Simulation summary

Crystal & Symmetry & Method & Energy of formation [eV/atom] \\
\hline
KTiS$_{2}$ & P6$_{3}$/mmc & r²SCAN & -1.59 \\
Mn$_{2}$Ni$_{4}$InSn & R$\bar{3}$m & GGA-PBE & -0.11 \\
AgAuTe$_{2}$Se$_{2}$ & P2/c & r²SCAN & -0.09 \\
Li$_{5}$Ca$_{3}$MnN$_{6}$ & R3 & r²SCAN & -0.73 \\
Ti$_{3}$IrN & Pm$\bar{3}$m & r²SCAN & -1.22 \\
LiSmOSe & P4/nmm & GGA-PBE & -2.36 \\
CaSm$_{3}$N & Pm$\bar{3}$m & r²SCAN & -0.52 \\
cubic pyrochlore Ca$_{2}$Os$_{2}$O$_{7}$ & - & r²SCAN & -2.01 \\